First-principles data

PdPtS2 (I4_122, tetragonal) by LDA (VWN) (remark: doubtful: it includes the strain energy of another functional's geometry) → energy of mixing from PtS and PdS in the P42/mmc structure -0.557 meV/atom
PdPt3S4 (Fmmm, orthorhombic) by DFT-LDA (remark: doubtful: it includes the strain energy of another functional's geometry) → energy of mixing from PtS and PdS in the P42/mmc structure -0.152 meV/atom